SiHCl3(ads) → SiCl3(ads) + H(ads) on the Mo(110) surface was studied in harmonic transition-state theory on r2SCAN+rVV10//rev-vdW-DF2 (remark: the same calculation in rev-vdW-DF2 missed its lab check on barriers; it probably has a faster way to split; the saddle is mainly another motion than the bond's breaking), where its log10 of the forward rate constant in s⁻¹ (200 °C) equals 10.4, its log10 of the forward rate constant in s⁻¹ (300 °C) equals 10.8, its log10 of the forward rate constant in s⁻¹ (400 °C) equals 11.0, its log10 of the backward rate constant in s⁻¹ (300 °C, per site at unit coverages) equals -8.9 and its log10 of the reaction probability per collision from the gas (300 °C) equals -0.1.

Within harmonic transition-state theory on RPBE//rev-vdW-DF2, CH3CNC(ads) → CH2CNC(ads) + H(ads) on the Ru(0001) surface is found to have a log10 of the forward rate constant in s⁻¹ (200 °C) of 8.9, a log10 of the forward rate constant in s⁻¹ (300 °C) of 9.5, a log10 of the forward rate constant in s⁻¹ (400 °C) of 10.0 and a log10 of the backward rate constant in s⁻¹ (300 °C, per site at unit coverages) of 8.2.